DFT results

When Ga5 Sc4 Ti1 (space group #123) is calculated with DFT-r2SCAN (remark: elastically unstable), the density is 5.29 g/cm³.
We ran DFT-r2SCAN on Ir1 Mg1 Ni1 Zr1 (space group #216) and found that its calculated band gap with spin-orbit coupling is 0.00 eV.
We ran DFT-r2SCAN on AgAu4Zn2Si (space group R-3m) and found that its absorption of a small sphere in water (400 to 700 nm) is 14 μm²/μm³ and its absorption of a small sphere in water (700 to 1350 nm) is 2.3 μm²/μm³.
We ran DFT-r2SCAN on Co2 Pt1 (space group #141) and found that its elastic constant (C11) is 294 GPa, its elastic constant (C12) is 167 GPa, its elastic constant (C13) is 198 GPa, its elastic constant (C33) is 314 GPa, its elastic constant (C44) is 140 GPa and its elastic constant (C66) is 127 GPa.
When Mg1 O4 Os1 (space group #65) is calculated with DFT-HSE06, the calculated least direct gap is 1.72 eV, the calculated band gap with spin-orbit coupling is 1.82 eV and the calculated least direct gap with spin-orbit coupling is 1.82 eV.
We ran r2SCAN+rVV10 on Cs2Tl2Te2Se (space group C2/m) and found that its electrons per atom (filled shells, Cs 5p) is 6.0, its band centre from the Fermi level (filled shells, Cs 5p) is -8.86 eV, its electrons per atom (filled shells, Tl 6s) is 1.6, its band centre from the Fermi level (filled shells, Tl 6s) is -5.47 eV, its electrons per atom (filled shells, Tl 6p) is 1.4 and its electrons per atom (filled shells, Te 5s) is 1.8.
We ran GW (G0W0@r2SCAN) on Cd1 Se1 Te1 Zn1 (space group #160) and found that its calculated band gap is 1.91 eV.
We ran r2SCAN+rVV10 shifted to the HSE06 gap on C17H14O6 (space group P-1) and found that its refractive index at long wavelengths is 1.89, its electronic permittivity is 3.57, its refractive index at 589 nm is 2.00, its birefringence at long wavelengths is 0.626, its birefringence at 589 nm is 0.812 and its Abbe number is 8.6.